Calculated properties

orthorhombic Fe2AuO (space group Ima2, #46)
functional: DFT-r2SCAN
total magnetic moment per atom: 1.73 μB/atom

tetragonal Fr4PtO4 (space group I4/m, #87)
functional: r2SCAN+rVV10
calculated energy gap for the semiconducting spin direction: 2.26 eV

triclinic CuMg2(PO4)2 (space group P-1, #2)
functional: DFT-r2SCAN
electron m* at 8° relative to [110]: 15 m₀
electron m* at 15° relative to [1−10]: 31 m₀

monoclinic Hf3Cu2Ga4 (space group C2/m, #12)
functional: DFT-r2SCAN
avg. Bader vol. (Hf): 15.0 Å^3
avg. Bader vol. (Cu): 15.2 Å^3
avg. Bader vol. (Ga): 17.8 Å^3

tetragonal Rh3In (space group I4/mmm, #139)
functional: DFT-r2SCAN
Vzz(In): -1.09 ×10²¹ V/m²
η of the EFG at In: 0.00
In quadrupolar coupling constant CQ (absolute value): 20.3 MHz
maximum indium nuclear quadrupole resonance (NQR) frequency: 3.39 MHz

monoclinic In2Ga3Bi (space group C2/m, #12)
functional: DFT-r2SCAN
CIELAB lightness: 89
CIELAB a*: 0.00
b* value: -1
CIELAB chroma: 1

tetragonal Y4ZnS3 (space group I4/mmm, #139)
functional: DFT-r2SCAN
interband imaginary permittivity ε″ at 3 eV: 6.9
interband imaginary permittivity ε″ at 5 eV: 4.7

tetragonal Ti10CrSb5 (space group I422, #97)
functional: DFT-r2SCAN
magnitude of ms(Cr) with SOC: 2.58 Bohr magnetons

tetragonal MoCr3Rh4 (space group I4/mmm, #139)
functional: DFT-r2SCAN
4d-projected electron count per Mo site in the occupied bands: 5.1
DOS-weighted average of E − EF over occupied Mo 4d states: -2.93 eV
3d-projected electron count per Cr site in the occupied bands: 4.9
DOS-weighted average of E − EF over occupied Cr 3d states: -1.97 eV
4d-projected electron count per Rh site in the occupied bands: 8.2
DOS-weighted average of E − EF over occupied Rh 4d states: -2.99 eV

La4ZnC (space group C2/c)
functional: DFT-r2SCAN
Zn local moment: 0.06 Bohr magnetons

rhombohedral CdInSbSe (space group R3m, #160), Sb-121 Mossbauer data
functional: r2SCAN+rVV10
isomer shift at Sb nuclei (InSb standard): 0.72 mm/s
Sb quadrupole coupling constant: 1.48 mm/s
Vzz(Sb): -3.38 ×10²¹ V/m²
η of the EFG at Sb: 0.00

orthorhombic LuAlB4 (space group Cmmm, #65)
functional: DFT-r2SCAN
stiffness matrix element C11: 541 GPa
stiffness matrix element C12: 69.1 GPa
stiffness matrix element C13: 33.3 GPa
stiffness matrix element C22: 523 GPa
stiffness matrix element C23: 46.3 GPa
stiffness matrix element C33: 364 GPa

orthorhombic CsNa2Sb (space group Pmmn, #59)
functional: r2SCAN+rVV10
5p-projected electron count per Cs site in the occupied bands: 6.0
VBM-referenced center of mass of the occupied Cs 5p partial DOS: -9.56 eV
5s-projected electron count per Sb site in the occupied bands: 1.8
VBM-referenced center of mass of the occupied Sb 5s partial DOS: -7.54 eV
5p-projected electron count per Sb site in the occupied bands: 4.7
VBM-referenced center of mass of the occupied Sb 5p partial DOS: -0.65 eV

tetragonal Ni5Rh2Cu (space group I4/mmm, #139)
functional: DFT-r2SCAN
average net Bader charge per Ni atom: 0.06 e
average net Bader charge per Rh atom: -0.17 e
average net Bader charge per Cu atom: 0.02 e

triclinic C6H6BrCdNO3 (space group P-1, #2)
functional: r2SCAN+rVV10
hole mass along the b-axis: 2.7 m₀
effective mass of holes at 8° to the ab-plane normal: 6.2 m₀
hole effective mass at 2 degrees from the direction perpendicular to the bc plane: 24 m₀

tetragonal ScAgGe2 (space group P4/mmm, #123)
functional: DFT-r2SCAN
reflectivity for light of wavelength 450 nm: 62 %
reflectivity for light of wavelength 550 nm: 62 %
reflectivity for light of wavelength 633 nm: 63 %
reflectivity for light of wavelength 650 nm: 63 %